| Formula | Symmetry | Case | Theory | Result |
|---|---|---|---|---|
| monoclinic Cs4Fe2O5 | C2/c | - | HSE | E_f -1.56 eV/atom |
| cubic Sc2PdGe | Fm-3m | (110) surface | r²SCAN | surface energy per unit area 1.14 J/m² |